Calculated properties

HSE06+D3 run on C12H12Br2Cl2CuN2 (space group P-1, No. 2), +3% biaxial strain in the (001) plane, other dimensions held finished: magnetization M = 0.03 μ_B/atom